Calculated properties

gas-phase dissociation Nb(NtBu)Br2⁻ → Nb(NtBu)Br⁻ + Br | ωB97M-V//ωB97X-D3(BJ) (remark: not checked against measurements) | 0 K dissociation energy: 4.61 eV
orthorhombic SrPd4B [Pnma], r2SCAN-relaxed structure, b < a < c | LAK | ρ₀λ product along a (constant mean free path approximation): 16.0 ×10⁻¹⁶ Ω m² | ρ₀λ product along b (constant mean free path approximation): 28.0 ×10⁻¹⁶ Ω m² | ρλ along the c axis at constant λ: 42.6 ×10⁻¹⁶ Ω m² | ρλ product (constant mean free path, from the direction-averaged conductivity): 24.6 ×10⁻¹⁶ Ω m²
surface reaction AlHF_ads → AlH_ads + F_ads on single-crystal Rh(111) | harmonic transition-state theory on optB88-vdW//rev-vdW-DF2 (remark: the same calculation in rev-vdW-DF2 missed its lab check on barriers) | base-10 logarithm of the per-site reverse rate constant in s⁻¹ at 300 °C and unit coverages: 11.8
surface reaction CH3N(CH2)CH2CH2N(CH3)CH3_ads → CH3N(CH3)CH2CH2NCH3_ads + CH2_ads on CoSi2(111), Si termination | r2SCAN+rVV10//rev-vdW-DF2 (remark: not checked against measurements) | surface reaction energy ΔE, each adsorbate in its own cell: -0.71 eV
the gas-phase reaction WF5(OH) → WF4(OH) + F | a collision-limit estimate on PBE0-D3(BJ) (remark: not checked against measurements) | maximum possible log10 k∞ at 200 °C, k∞ in s⁻¹: -32.8 | maximum possible log10 k∞ at 300 °C, k∞ in s⁻¹: -24.1 | maximum possible log10 k∞ at 400 °C, k∞ in s⁻¹: -18.0
amorphous In-Ga-Zn oxide (In:Ga:Zn = 1:2:1), metal with a share of the trapped electrons at interstitial H (charge -1; with two electrons trapped on metals) | r²SCAN (remark: such values missed their lab check; a learned potential made the glass; some sites may ionize in a larger cell; most sites include a lasting rearrangement of the glass; most sites are probably less stable than at charge +1) | mean absolute ⁷¹Ga quadrupolar coupling constant C_Q over 8 sites where that atom is Ga: 16.5 MHz | magnitude of the weakest ⁷¹Ga NMR quadrupolar coupling C_Q among 8 such Ga sites: 8.0 MHz | absolute ⁷¹Ga C_Q (highest of 8 sites where that metal is Ga): 26.0 MHz | SD (1σ) of absolute ⁷¹Ga C_Q values (8 Ga sites): 6.6 MHz
the gas-phase reaction NbO(OMe)3 → NbO(OMe)2 + OMe | PBE0-D3(BJ) (remark: not checked against measurements) | enthalpy of bond dissociation at 298 K: 431.1 kJ mol⁻¹ | reaction entropy ΔSr (298 K, 1 bar): 183 J/(mol K)
alpha-quartz SiO2 [P3221], As on Si's site next to F on O's site, charge -1, spin 1/2, about C1 symmetry, nucleus: Si with 4 O at 1.60 to 1.63 Å, 3.0 Å from the atom with the most spin | DD-PBE0 on HSE06 geometries (remark: this charge is never the stable one; the isotropic part lacks core polarization) | ²⁹Si a_iso: -9.91 MHz | axial component b of the ²⁹Si hyperfine tensor (A∥ = a + 2b): -0.96 MHz
hydroxylated monoclinic ZrO2(-111) (4.5 bridging OH per nm²) with adsorbed Co(CO)3(NO), non-dissociative adsorption, θ = 0.75 nm⁻² | r2SCAN+rVV10 | surface deformation energy: 0.02 eV | ΔE_def of the adsorbate: 0.02 eV | adsorbate-surface interaction energy E_int at the adsorbed geometry: -0.68 eV | nonlocal correlation contribution to the adsorption energy (dispersion): -0.37 eV
monoclinic InGaZnO4 [P2/m], Sn_In-v_In associate, Ga and Zn in ordered rows, defect charge -2, first In site: In–O 2.15–2.21 Å (×6), second In site: In–O 2.17–2.23 Å (×6) | r²SCAN (remark: such values missed their lab check) | initial-state chemical shift of the oxygen 1s binding energy for one atom 3.6 Å from the centre of the defect, referenced to the perfect lattice: -0.22 eV | initial-state chemical shift of the oxygen 1s binding energy for one atom 3.8 Å from the centre of the defect, referenced to the perfect lattice: -1.69 eV | initial-state chemical shift of the oxygen 1s binding energy for one atom 3.9 Å from the centre of the defect, referenced to the perfect lattice: -1.46 eV
tetragonal Ta2Se [P4/nmm], at the r2SCAN equilibrium geometry | HSE (remark: without dispersion, so weakly bound layers or chains may lie too far apart) | ρ₀λ product along a (constant mean free path approximation): 17.9 ×10⁻¹⁶ Ω m² | ρλ along the c axis at constant λ: 41.3 ×10⁻¹⁶ Ω m² | ρλ product (constant mean free path, from the direction-averaged conductivity): 22.1 ×10⁻¹⁶ Ω m²
Cl-terminated Si0.5Ge0.5(100)-(2×1) surface with one Cl per dimer atom, etch step (*Ge)(*Si)SiCl2 + HCl(g) → (*Si)SiCl3 + *GeH (HCl breaking the Si-Ge back bond; once the site has reacted with 1 HCl), cell area 1.22 nm² | RPBE//r2SCAN+rVV10 (remark: r2SCAN+rVV10 missed its lab check on barriers; includes the strain of a crowded layer; one random arrangement of the alloy) | activation energy Ea, referenced to the adsorbed state: 2.03 eV | relative energy of the transition state, with the separated reactants as zero: 2.11 eV | largest cumulative energy rise between any state and a later one on the reaction pathway: 2.11 eV
one excess Ba atom in methyl-terminated silicate glass (SiCOH) having 2 methyl groups per 3 Si atoms, electron chemical potential at midgap | DD-PBE0 on r2SCAN geometries (remark: not checked against measurements; the glass is a bond-switching model) | preferred charge state: 2 e
wurtzite Zn0.67Mg0.33O with Hf on 4.17% of the cation sites and compensating vacancies on 4.17% of the cation sites, stress-free, one quasi-random Zn28Mg16Hf2O48 cell | r²SCAN (remark: not checked against measurements) | kt²: 17.1 %
F segregated to the coincidence interface between Cu(111) and Ru(0001), substituting on the most open Cu site, one solute atom per 0.72 nm², matched at 13:12 surface cells, rotated by 16.1°, Ru strained by -2.7% and -2.7% | r²SCAN (remark: not checked against measurements; an idealized interface, with no sites tried inside the Ru) | segregation energy ΔE_seg from a bulk Cu substitutional site (negative if bound): -0.54 eV
interface-adjacent H interstitial at the coherent Al0.25Ga0.75N/GaN(0001) heterointerface, 5.2 Å into the Al0.25Ga0.75N from interface 2, the N face, (000-1), of GaN against Al0.25Ga0.75N, bonded to 1 Ga + 1 N at charge +1, bonded to 3 Ga at charge -1 | HISS (remark: one site in one model; the same calculation in HSE06 missed its lab check) | defect transition level (+1/-1) above EV of GaN: 3.22 eV
zincblende GaP [F-43m] | PBEsol (partly with r2SCAN force constants) + Boltzmann transport (3- and 4-phonon scattering) (remark: only informally compared with measurements) | κph at 300 K for monoisotopic material: 109 W m⁻¹ K⁻¹
amorphous In-Ga-Zn-O (In:Ga:Zn = 3:2:1), O atom (bonded to 3 In at 2.09 to 2.17 Å), quenched structure 1, no defects | r2SCAN with semicore states (remark: such values missed their lab check; a learned potential made the glass) | C_Q(¹⁷O): 3.46 MHz
cubic rocksalt (B1) Al0.83Sc0.17N with 4.17% indium substitution on the cation sublattice, stress-free, Al38Sc8In2N48 SQS supercell, one configuration | LDA (remark: the same calculation in r2SCAN+rVV10 missed its lab check) | energy relative to the wurtzite phase: 151.5 meV per formula unit
clean Mo(110), Cl atom (in Cl3Ti; bonded to Ti, and to 2 Mo of the surface; Cl-Ti 2.46 Å, Cl-surface Mo 2.56 to 2.87 Å) of the adsorbed product of the step TiCl4 → TiCl3* + Cl*, surface coverage 0.89 nm⁻² | PBEsol ΔSCF on r2SCAN+rVV10 geometries (remark: not checked against measurements; the product may have lower forms) | Cl 2p3/2 core-electron binding energy shift (ΔCEBE) relative to Cl bound to Ti in an isolated TiCl4 molecule once the adsorbate-free substrate's work function is added: -2.00 eV
the gas-phase dissociative ionization e⁻ + SeH(tBu) → Se(tBu) + H⁺ + 2 e⁻ | ωB97M-V//ωB97X-D3(BJ) (remark: not checked against measurements) | reaction threshold energy from thermochemistry at 0 K: 16.64 eV
gas-phase reaction SiF3(OSiH3) → SiF3 + OSiH3 | a collision-limit estimate on ωB97M(2)//PBE0-D3(BJ) (remark: not checked against measurements) | maximum possible log10 k∞ at 200 °C, k∞ in s⁻¹: -48.0 | maximum possible log10 k∞ at 300 °C, k∞ in s⁻¹: -36.4 | maximum possible log10 k∞ at 400 °C, k∞ in s⁻¹: -28.3
W_ads on the S surface of free-standing monolayer 2H-WSSe (Janus) | HSE (remark: the same atoms are lower as another defect; such values missed their lab check) | trap level Et − Ev (2+/+): -0.46 eV | trap depth Ec − Et (2+/+): 2.70 eV | position of the +2/+1 defect transition level relative to E_vac: -6.28 eV | trap level Et − Ev (+/0): 0.62 eV | trap depth Ec − Et (+/0): 1.62 eV | position of the +1/0 defect transition level relative to E_vac: -5.20 eV
4H-SiC, v_C-v_C associate, 4H polytype, charge -2, on the C site with 4 Si at 1.89 Å, atom: C with 4 Si at 1.84 to 1.89 Å, 3.2 Å from the defect | PBEsol ΔSCF on r2SCAN geometries (remark: such values missed their lab check) | C 1s XPS chemical shift vs. the equivalent site in the defect-free crystal: -1.07 eV | C 1s core-level shift with respect to the site-averaged pristine bulk value: -1.10 eV
clean Ir(111), Cl atom (in Cl3MoO; bonded to Mo, and to Ir of the surface; Cl-Mo 2.38 Å, Cl-surface Ir 2.42 Å) of reacted MoOCl4 (split into Cl3MoO (on Ir) and Cl (on Ir)), surface coverage 0.98 nm⁻² | PBEsol ΔSCF on r2SCAN+rVV10 geometries (remark: not checked against measurements; other products may be lower) | Cl 2p3/2 core-electron binding energy shift (ΔCEBE) relative to Cl bound to Mo in an isolated MoOCl4 molecule once the adsorbate-free substrate's work function is added: -1.47 eV
short-circuited SrNbO3/PbTiO3/SrNbO3 (001) capacitor with a tetragonal P4mm film and SrO-terminated electrodes, 17 cation planes thick, ending in TiO2, cubic perovskite SrNbO3 strained to fit the film, abrupt single-domain model, planes counted from the interface that the polarization points away from | r2SCAN+rVV10 (remark: not checked against measurements) | layer-averaged cation Bader charge (cation layer 1): 2.28 e | layer-averaged cation Bader charge (cation layer 2): 1.43 e | layer-averaged cation Bader charge (cation layer 3): 2.29 e | layer-averaged cation Bader charge (cation layer 4): 1.43 e | layer-averaged cation Bader charge (cation layer 5): 2.29 e | layer-averaged cation Bader charge (cation layer 6): 1.43 e
amorphous In-Ga-Zn-O (In:Ga:Zn = 10:1:1), Zn atom (bonded to 5 O at 2.02 to 2.25 Å), quenched structure 3, no defects | LAK on r2SCAN geometries (remark: such values missed their lab check; a learned potential made the glass) | ⁶⁷Zn quadrupolar coupling constant C_Q: 13.4 MHz
one V atom on suspended single-layer 1H-WS2 containing one W vacancy, at its final position after adsorption | r2SCAN+rVV10 | atoms-in-molecules (AIM) charge on V: 1.32 e | Hirshfeld-partitioned spin magnetization on V: 2.28 μB | total spin moment M_tot: 1 μB | shortest V-S distance: 2.22 Å
adsorbed Cl atom on the bare (110) surface of InAs, coverage of 0.64 nm⁻² | r2SCAN+rVV10 (remark: a self-trapped state could be lower; the gap nearly closes, so it's sensitive to the cell and method) | adsorbate charge state from Bader charge analysis (net charge, electron gain negative): -0.65 e | vacuum level shift ΔE_vac due to adsorption: 0.49 eV | absolute Hirshfeld spin moment of the adsorbate: 0.02 μB
rutile-structured TiO2 with 1 strontium substituted for titanium and 2 interstitially incorporated hydrogen per 16 formula units, space group P1, lowest-energy configuration sampled, fully relaxed at zero pressure, a ≤ b in the parent rutile frame | PBEsol on r2SCAN+rVV10 geometries (remark: this method missed its lab check; the rutile cell can't hold a distortion that may lower it) | aa component of the electronic dielectric tensor: 6.63 | clamped-ion permittivity along the b axis: 6.63 | optical-frequency dielectric constant for E ∥ c: 7.63
amorphous indium zinc oxide with an atomic In:Zn ratio of 1:3, O atom (bonded to 1 In and 3 Zn at 1.90 to 2.22 Å), quenched structure 2, no defects | r²SCAN (remark: such values missed their lab check; a learned potential made the glass) | C_Q(¹⁷O): 3.33 MHz | electric field gradient asymmetry parameter: 0.61
orthorhombic (Pca2_1) Hf0.5Zr0.5O2(111) ferroelectric capacitor with Ru(0001) electrodes at zero bias, 6 cation layers, ordered alloy, hcp Ru strained to match the film, abrupt interfaces, single domain, P referenced to cubic fluorite, 1/2 extra O per outermost cation at the top interface, P pointing toward that interface | HSE06 band edges on the r2SCAN+rVV10 line-up (remark: this method missed its lab check) | EC − EF at the interface that the polarisation points away from: 2.32 eV | conduction-band offset from the electrode Fermi level (P toward the interface): 2.87 eV | hole Schottky barrier height with polarization pointing away from the interface: 3.44 eV | hole barrier height for polarization directed toward the interface: 2.90 eV